tetragonal thallium monoselenide / DFT (r2SCAN) / length of lattice vector a 8.146 angstrom / c-axis length 7.084 angstrom / D_calc 8.007 g/cm^3 / ⟨d_NN⟩ 2.897 angstrom / shortest nearest-neighbor distance 2.701 angstrom; vs experiment: a = 8.02, c = 7 Å (TlSe type, normal conditions), density = 8.15 g/cm³ (tetragonal)
WReS₄ (#6) / PBE+D3(BJ) / length of lattice vector a 5.454 angstrom / b lattice parameter 3.129 angstrom / c-axis length 6.296 angstrom / D_calc 8.040 g/cm^3 / ⟨d_NN⟩ 2.391 angstrom / β angle of the conventional unit cell 106.7 degrees